Compound; Space group; System; Functional; Atomic volume [Å³/atom]
YGaSiGe; P4/mmm; 2 + 2 superlattice; DFT-PBEsol; 18.4